formula	space group	system	theory	remark	result
alpha-aluminum oxide	-	fluorine–calcium complex (F(O)–Ca(Al)), charge +2, spin 1, about C1 symmetry, nucleus: Al with 6 O at 1.80 to 2.04 Å, 6.44 Å from the atom with the most spin	PBEsol on HSE06 geometries	the isotropic part lacks core polarization	²⁷Al Fermi contact coupling A_iso -6.41 MHz; ²⁷Al dipolar hyperfine coupling b (A∥ = a_iso + 2b) -0.35 MHz
amorphous Si3N4 with 4.3 F and 4.3 NH per nm²	-	band of the N-H stretch of hydrogen-bonded NH bonded to two Si (2 modes per cell), 1.2 nm² cell	rev-vdW-DF2	not checked against measurements; one small patch, and a learned potential made the glass	IR intensity per cell with the field normal to the surface 25 km/mol
wurtzite aluminum nitride	P6₃mc, #186	vacancy–yttrium complex (V(N)–Y(Al)), charge -2, spin 1/2, about Cs symmetry, nucleus: Al with 4 N at 1.86 to 1.90 Å, 5.3 Å from the atom with the most spin, mean of 2 alike	DD-PBE0 on HSE06 geometries	-	²⁷Al quadrupolar coupling constant -3.14 MHz; spin-up minus spin-down electron count in the atom's Voronoi cell 0.012 electrons
fluorinated β-Ga2O3(010), with 11.6 F per nm²	-	ligand transfer F* + Zn(CH3)2 → CH3* + ZnF(CH3), which hands CH3 to a top Ga atom (originally bonded to 3 F and 2 O), 1.37 nm² cell	r²SCAN+rVV10	not checked against measurements; the surface is metastable, as it has a lower form	reaction energy before product desorption, relative to the separated reactants -1.85 eV; reaction energy with the surface in its lowest-energy configuration found, separated reactants to separated products -0.12 eV
V_O near the Al₂SiO₅/GaN(0001) interface	-	4.8 Å into the amorphous Al2SiO5 from interface 2, the N face, (000-1), of GaN against Al2SiO5, at a site bonded to 3 Al	HSE06	one site in one model	net spin polarization N↑ − N↓ in charge state +1 1 Bohr magnetons; shortest Al···Al separation across the vacancy, charge state +1 3.21 Å; maximum on-site spin moment from Hirshfeld partitioning, on Al, charge state +1 0.52 Bohr magnetons
CoCl₂···CH₃OH precursor complex on the gas-phase protolysis pathway to Co(CH₃O)Cl + HCl	-	quartet	PBE0-D3(BJ)//ωB97X-D3(BJ)	not checked against measurements	enthalpy relative to the separated reactants at 298 K -87.8 kJ/mol
BP (F-43m) at 3.12% Te occupancy of the P site (1.3×10²¹ Te atoms per cm³)	-	periodic array of neutral dopants, at the undoped r2SCAN lattice, no spin-orbit coupling	LAK on r²SCAN geometries	not checked against measurements	EF relative to the CB edge (undoped host, equal number of excess electrons, jellium countercharge) 0.297 eV
HfO2	Pca21	vacancy of O next to interstitial H, charge -3, at a 3-fold site of O, C1 symmetry, local vibrational mode: the highest of 3	PBEsol at r²SCAN's lattice	the structure may be metastable in r2SCAN	harm. freq. 1810 1/cm
cyclo[CH₂CH₂CH₂CH₂CH](ads) → cyclo[CH₂CH₂CH₂CHCH](ads) + H(ads) on Mo/Si-terminated MoSi₂(110) (tetragonal phase)	-	-	optB88-vdW//rev-vdW-DF2	the same calculation in rev-vdW-DF2 missed its lab check; only an estimate, as no saddle converged	activation barrier relative to the adsorbed reactant 0.61 eV
amorphous oxide with a metal composition of In:Ga:Zn = 10:1:1	-	O atom (bonded to 4 In; 2.63 Å from the defect) at two interstitial H from a split H2 (charge 0; as one H on metal and a hydroxyl; the metals nearest to either H are In at 1.9 Å, In at 2.0 Å, In at 2.5 Å, In at 2.6 Å and In at 2.7 Å)	r2SCAN	such values missed their lab check; a learned potential made the glass	¹⁷O quadrupole coupling C_Q (eQV_zz/h) 2.67 MHz; quadrupole asymmetry parameter η 0.53
wurtzite gallium nitride	P6₃mc, #186	lithium–boron complex (Li(Ga)–B(Ga)), charge -1, spin 1/2, about C1 symmetry, nucleus: Ga with 4 N at 1.93 to 2.00 Å, 4.38 Å from the atom with the most spin	PBEsol on HSE06 geometries	the isotropic part lacks core polarization	isotropic hyperfine parameter a(⁶⁹Ga) 25.2 MHz; axial hyperfine coupling constant b of ⁶⁹Ga (with A∥ = a + 2b) 8.06 MHz
one Cd atom on free-standing monolayer GaS with one S vacancy in the upper face	-	-	HSE06+rVV10 on r²SCAN+rVV10 geometries	the same calculation in r2SCAN+rVV10 missed its lab check	energy of the transition state for crossing the sheet, with the free atom as zero 1.77 eV; relative energy of the pass-through transition state (zero: adatom on pristine sheet) 1.94 eV